Simulation summary

compound & space group & case & functional & remark & ¹¹⁹Sn isotropic hyperfine parameter [MHz] & A_dip(¹¹⁹Sn) (A∥ = A_iso + 2A_dip) [MHz] \\
\hline
cassiterite (tin dioxide) & - & In_Sn defect, charge +1, spin 1, about C2v symmetry, nucleus: Sn with 6 O at 2.06 to 2.07 Å, 3.73 Å from the atom with the most spin, mean of 2 alike & PBEsol on HSE06 geometries & not a gapped ground state in this method; the isotropic part lacks core polarization & 16.1 & -0.20 \\
baddeleyite-type hafnium oxide & - & Sn_Hf–W_Hf pair, charge 0, spin 1, about C1 symmetry, nucleus: Sn with 7 O at 2.03 to 2.35 Å, part of the defect, 3.41 Å from the atom with the most spin & r2SCAN on HSE06 geometries & the isotropic part lacks core polarization & -596 & -4.22 \\
zinc-blende Si₀.₅Ge₀.₅ & F4̄3m & Sn_Ge–V_Si pair, an ordered alloy, charge -1, spin 1/2, about Cs symmetry, nucleus: Sn with 3 Si at 2.73 Å and 3 Ge at 2.94 to 3.02 Å, part of the defect, 3.02 Å from the atom with the most spin & HSE06 & sensitive to the k-mesh; rough, as it's sensitive to the k-mesh; the isotropic part lacks core polarization & 311 & -23.1 \\
low quartz (silica) & - & P_Si–Sn_Si pair, charge 0, spin 1/2, about C1 symmetry, nucleus: Sn with 4 O at 1.96 to 2.17 Å, part of the defect and with the most spin & r2SCAN on HSE06 geometries & the isotropic part lacks core polarization & -17019 & -205 \\